First-principles data

r²SCAN predicts that cubic Ca3Ir4Si4 in No. 217 has a bulk modulus K of 145 GPa.

r2SCAN+D4 gives SbSiTe3 in R-3 a bulk modulus K of 23 GPa.

r²SCAN predicts that Y4Au3Ge in Amm2 has a bulk modulus K of 88 GPa.

r2SCAN+U gives AgMnVO4 in Pnma a bulk modulus K of 104 GPa.

r²SCAN gives orthorhombic ScPtZn in No. 63 a bulk modulus K of 133 GPa.

r2SCAN+rVV10 predicts that tetragonal Ba2Sb in No. 139 has a bulk modulus K of 26 GPa.

r2SCAN+rVV10 gives monoclinic K4Na2TeO6 in No. 14 a bulk modulus K of 58 GPa.

GGA-PBEsol gives tetragonal CaNb2Tc3 in No. 123 a bulk modulus K of 142 GPa.

r²SCAN gives tetragonal thorium nitride bromide in No. 129 a bulk modulus K of 36 GPa.

r²SCAN predicts that monoclinic Sc5ZrN4 in No. 12 has a bulk modulus K of 151 GPa.

r²SCAN predicts that Ti5GeSi2 in Cmcm has a bulk modulus K of 145 GPa.

r²SCAN predicts that tetragonal LaMg6Sn2 in No. 123 has a bulk modulus K of 48 GPa.